* clean Si(100)-p(2×2) with buckled dimers, surface Si atom (bonded to 3 Si, and to O of the adsorbate; 0.2 Å below the adsorbate-free surface's top heavy atom) beside reacted SiMe3(OMe) (split into C3H9OSi (on Si) and CH3 (on Si)), surface concentration Γ = 0.85 nm⁻²: PBEsol ΔSCF on r2SCAN+rVV10 geometries (remark: its lab check passed, but had no case like this; other products may be lower) core-level Si 2p3/2 binding energy (from the vacuum level of the adsorbate-free surface, calibrated to one measured line) 105.22 eV, core-level Si 2p3/2 binding-energy shift (relative to the substrate's own line) 0.88 eV